Calculated properties

Au4 Bi1 Cd2 Sb2 Sn3 (space group I-42m); MACE-MPA-0 (machine-learned potential) (remark: without LO-TO splitting); maximum zone-center phonon frequency (no LO-TO splitting): 130 cm^-1
C1 N2 Ti1 V2 (space group Cm); HSEsol; electronic DOS in a window of about ±0.2 eV centered on the Fermi energy: 0.244 states/eV per atom